DFT results

BEEF-vdW + harmonic transition-state theory on rescaled rev-vdW-DF2 geometries and vibrations gives inward diffusion of H at the Mo/Si-terminated tetragonal MoSi2(110) surface (the most weakly bound atom of an adsorbed layer of 9.3 H atoms/nm² (5 per cell), with the others left on the surface, from its most stable site up to 2.15 Å deep to that 2.15 to 4.3 Å deep, no tunneling) (remark: not checked against measurements) a log₁₀ k (T = 200 °C, k in s⁻¹) of 6.5, a log₁₀ k (T = 300 °C, k in s⁻¹) of 7.7 and a log₁₀ k (T = 400 °C, k in s⁻¹) of 8.5.
BEEF-vdW + harmonic transition-state theory on rescaled rev-vdW-DF2 geometries and vibrations gives outward hopping of H at the Sc termination of ScSi(010) (axes c < a < b, the most weakly bound atom of an adsorbed layer of 10.3 H atoms/nm² (6 per cell), with the others left on the surface, from its most stable site up to 2.15 Å deep to that on the surface, no tunneling) (remark: not checked against measurements) a log₁₀ k (T = 200 °C, k in s⁻¹) of 8.6, a log₁₀ k (T = 300 °C, k in s⁻¹) of 9.4 and a log₁₀ k (T = 400 °C, k in s⁻¹) of 10.0.